Computed values

r2SCAN+rVV10 gives single Ni atom on freestanding single-vacancy (SV) graphene, one C atom removed (remark: not checked against measurements; leaving the opening costs more) a trans-sheet penetration energy barrier measured from the as-landed position of 1.96 eV. r2SCAN+rVV10 gives the etch step *Zr + *OH + HCl(g) → *Zr-Cl + H2O(g) (HCl turning OH into H2O; once the site has reacted with 1 HCl) on clean (-111)-oriented slab of monoclinic ZrO2 (simulation cell with a 1.33 nm² cross-section parallel to the surface) (remark: not checked against measurements; other bonds change too) an overall activation barrier including product desorption (maximum energy increase from any state to a subsequent one) of 0.65 eV. DD-r2SCAN predicts that the H-vacancy pair (H_i–V_O) in c-diindium trioxide (spin-polarized, total moment 1 μB at charge state +2 and 0 μB at charge state +1, not the lowest-energy structure but a metastable one at charge state +1) (remark: one charge is never the lowest (negative U); the pair isn't bound at some charges; such values missed their lab check) has an E_opt (vertical), electron photoionization to the conduction band from charge +1 of 1.21 eV. transition-state theory on rev-vdW-DF2//r2SCAN+rVV10 predicts that the reaction Ru(tmm)(CO)3 → Ru(tmm)(CO)2* + CO* (Ru(tmm)(CO)3 = tricarbonyl(trimethylenemethane)ruthenium) at a full inhibitor layer of butanethiol (bound by BuSH → C4H9S* + ½ H2; 5.9 per nm²) on clean molybdenum (110) surface (1.54 nm² supercell, gas pressure 10 Pa) (remark: not checked against measurements; from a constrained structure, not a true saddle; the inhibitors move aside, over an unknown barrier; with estimated vibrations) has an Arrhenius parameter E_a for the rate constant from the adsorbed state at 250 °C of 3.38 eV, a log10 of the surface reaction rate constant relative to the adsorbed state, k in s⁻¹, T = 250 °C of -21.7 and a base-10 logarithm of the reactive sticking coefficient, 250 °C of -37.5. HSE predicts that Se replacing Si in zinc-blende Si0.5Ge0.5 (chemically ordered alloy, most stable configuration at every charge state) (remark: not checked against measurements) has a V_rel (q = 0) of 9.1 Å^3, a formation energy sensitivity to equibiaxial tensile strain in the (001) plane for the defect with charge 0, ∂E_form/∂ε of -62 meV/% and a ∂E_form/∂ε for [110] uniaxial loading with free lateral relaxation, tensile strain positive, charge 0 of -30 meV/%. ωB97M-V/C-PCM//B3LYP-D4 predicts that the aqueous oxidation of the Si-Si bond of Si(OH)-Si at a corner of a ten-atom cage cut from silicon and capped with H, as on a (111) face (a cluster model of silicon) by HO2⁻ (reactants plus 3 explicit H2O, etchant conc. 1 M, multistep oxidative route) (remark: this method missed its lab check; the change with temperature is unreliable) has a log10 of the pseudo-first-order Eyring rate constant per bond in s⁻¹ at 80 °C and 1 mol/L etchant of 6.8. RPBE//rev-vdW-DF2 gives surface-bound PtF2 on PtSi (011) in the b < a < c axis setting, Si-terminated (remark: the same calculation in rev-vdW-DF2 missed its lab check on binding energies; some starts fell apart, so it may be short-lived) a harmonic Gibbs free energy of adsorption at 10 Pa and 200 °C of -1.53 eV, a harmonic Gibbs free energy of adsorption at 10 Pa and 300 °C of -1.30 eV and a harmonic Gibbs free energy of adsorption at 10 Pa and 400 °C of -1.06 eV. r2SCAN+rVV10 gives wurtzite Al0.75Sc0.25N with Zr on 6.25% of the cation sites and compensating vacancies on 2.08% of the cation sites ((0001) film at +1% biaxial strain, one quasi-random Al32Sc12Zr3N48 cell) a V/N_cation of 23.10 Å^3, a c/a of 1.473, a mean dimensionless internal parameter, u of 0.4092 and a mean in-plane stress (tensile positive) of 3.0 GPa. RPBE predicts that Ti-vacancy-assisted migration of Ti-site Sn in C54-titanium disilicide (path: the lowest for long-range travel along one line) (remark: a rival form or path lies close; not checked against measurements) has a lowest eigenvalue of the saddle-point elastic dipole tensor relative to the orientation-averaged ground state (positive for lattice expansion) of 0.0 eV, a middle eigenvalue of ΔP = P_saddle − ⟨P_ground state⟩, with ⟨ ⟩ the average over orientations (positive for lattice expansion) of 8.1 eV and a highest principal value of the activation elastic dipole tensor (saddle point minus orientation-averaged ground state, positive for expansion) of 15.9 eV. HISS gives an Si2=N• dangling bond near the Si2N2O/Si(001) interface (0.9 Å into the amorphous Si2N2O from interface 1, total charge +1, reaction: N-H + H in a bond of the channel → bare N + H2) (remark: one path at one site in one model; the atom ends bonded to another, not bare; a route with other bond changes is lower; an end point may not be fully relaxed; more than one step, with one saddle converged; not checked against measurements) an activation energy of the reverse reaction of 1.25 eV. r²SCAN predicts that an O vacancy with added NH near the interface of amorphous Al2O3 on amorphous InGaZn4O7 (0.2 Å into the amorphous Al2O3 from interface 1) (remark: one site in one model; not checked against measurements) has a dissociation energy into the defect plus a free NH radical (positive if bound), charge 0 conserved of 5.23 eV. HSE06-D3(BJ)//r2SCAN+rVV10 predicts that the reaction BH3(g) → BH2* + H* (dissociative adsorption; BH2 goes to the Si atom and H to the P atom) at the two atoms of one dimer (bare Si and bare P) on clean silicon (001) surface with a 2×1 reconstruction (cell cross-section 2.36 nm² parallel to the surface) (remark: not checked against measurements; its electronic state is in doubt) has a pre-reaction adsorption energy, negative when bound of -1.73 eV and an E(product) − E(separated reactants) of -1.17 eV. GGA-PBEsol predicts that the band of the rock of CH3 bonded to N (mixed with the bend of OH bonded to two Al; the 2nd highest in wavenumber of 3 such; 2 modes per cell) at the reacting site after the step O-H* + SiMe2(NMe2)2 → O-SiMe2(NMe2)* + HNMe2 on hydroxylated α-Al2O3(0001) (15.3 bridging OH/nm²) (cell covering 1.4 square nanometres) (remark: such values missed their lab check in r2SCAN+rVV10; the product may have lower forms) has an intensity-weighted ⟨ν̃_harm⟩ of 1156 cm^-1. GGA-PBEsol gives the asymmetric 35.4° grain boundary (1 -4 1)/(-11 -4 5) (Σ27) in fcc Ir (remark: not checked against measurements) an E_GB of 2.14 J m-2. HISS gives an interstitial Ta atom in m-hafnium(IV) oxide (μ_tot(q = 0) = 1 μB, μ_tot(q = -1) = 0 μB) (remark: such values missed their lab check) an E(q = 0, R_eq of q = -1) − E(q = 0, R_eq of q = 0) of 0.66 eV, a S_HR in charge state 0, from the geometry of charge state -1 of 17, a ħΩ (charge 0, 0/-1 configuration coordinate) of 28 meV, an E(q = -1, R_eq of q = 0) − E(q = -1, R_eq of q = -1) of 0.64 eV, a S_HR in charge state -1, from the geometry of charge state 0 of 17 and a ħΩ (charge -1, 0/-1 configuration coordinate) of 27 meV. HSE predicts that H interstitial near the amorphous Al2O3/amorphous SiO2 interface (on the a-SiO2 side, 3.6 Å from interface 2, bonds: 1 O at charge +1, 1 Si at charge -1) (remark: one site in one model) has a total spin moment in charge state -1 of 0.00 μ_B, a nearest-neighbour distance of the H atom (H–Si), q = -1 of 1.476 Å and a partial charge of the hydrogen atom from intrinsic atomic orbitals, charge state -1 of -0.21 e. harmonic transition-state theory on RPBE//rev-vdW-DF2 predicts that the reaction Al(N(CH3)2)(CH3)2* → Al(N(CH3)2)(CH3)* + CH3* on Al-terminated Al3Ta(110) (remark: an earlier saddle may be higher; no saddle was found on the path) has a log₁₀ of the forward rate constant k_f (s⁻¹) at 200 °C of 13.0, a log₁₀ of the forward rate constant k_f (s⁻¹) at 300 °C of 13.1, a log₁₀ of the forward rate constant k_f (s⁻¹) at 400 °C of 13.1, a log10 k_b (s⁻¹ per site, unit coverages) at 300 °C of 10.3 and a log10 of the reactive sticking coefficient at 300 °C of -1.2. RPBE-D3//r2SCAN+rVV10 predicts that CF2 on Si(111) terminated by one H atom per surface Si atom (coverage 0.87 per nm², reacted: CHF2 (with H from the surface, on Si)) (remark: not checked against measurements; other products may be lower) has a reaction energy for chemisorption from the gas, with reaction at the surface (negative = exothermic) of -2.45 eV. ωB97M-V/C-PCM//B3LYP-D4 gives the aqueous cleavage of the Ge-O bond of GeCl(OH)2-OGeH3 (a cluster model of GeO2) by HF with H3O⁺ (3 further explicit waters, etchant at 1 mol/L, its parts already together, associative path) (remark: this method missed its lab check; in ωB97M-V/SMD it lies below a neighboring minimum, so is no barrier from that side) a ΔG of TS2 vs. separated reactants (H transfer, 25 °C) of 19.9 kJ/mol. CCSD(T)//ωB97X-D3(BJ) gives the gas-phase dissociative electron attachment e⁻ + Et2O → CH3CH2OCH2⁻ + CH3 (parent molecule: diethyl ether) (remark: not checked against measurements) a thermodynamic threshold (T = 0 K) of 3.75 eV. LAK + Landauer transport gives the fcc Cu(111) / one sheet of h-BN / fcc Cu(111) junction (listed from the bottom up, strained by up to 0.3%, close-packed rows parallel, the two leads twinned, taking the sheet's zigzag rows) (remark: the same calculation in r2SCAN missed its lab check on sharp joins of pure metals; an idealized interface) an ASR (area-specific resistance) of 14.3 fΩ m², an average reflection probability R of 94.1 % and a G/A (Landauer) of 0.06578 ×10¹⁵ S/m². RPBE//rev-vdW-DF2 predicts that atomic P adsorbed on Ru/Si-terminated CsCl-type RuSi(110) (remark: the same calculation in rev-vdW-DF2 missed its lab check) has an E_f (vs. PH3(g), H2(g)) of -0.37 eV. r2SCAN+rVV10 predicts that a reorganized amorphous Si3N4 surface with NH2 and NH terminations after HCl adsorption to a coverage of 0.9 nm⁻² (simulation cell with a 1.16 nm² cross-section parallel to the surface) (remark: a rebuilt layer, which a real surface needn't reach; from a provisional projection; one patch of a glass that a learned potential made) has a mean ICOHP per Cl–Si bond, added Cl with 1 Si neighbours of -7.17 eV and an ICOBI-derived mean bond order of Cl–Si bonds formed by added Cl having 1 Si in the first coordination shell of 0.80. HSE06 on r2SCAN geometries predicts that an O atom (bonded to 2 In, 1 Ga and 1 Zn at 1.86 to 2.23 Å) in amorphous In-Ga-Zn oxide (In:Ga:Zn = 1:1:2) (defect-free, quenched sample 5) (remark: such values missed their lab check; a learned potential made the glass; the sign means little, as η is near 1) has a ¹⁷O quadrupole coupling constant (C_Q) of 2.75 MHz.